{"formula": "monoclinic CsLiGa₂Te₂Se₂", "sg": "C2/m", "case": "temperature: 700, phases: crystal", "xc": "r2SCAN+rVV10", "mean atomic volume of the crystalline phase from first-principles MD at 700 K [Å3/atom]": 33.16}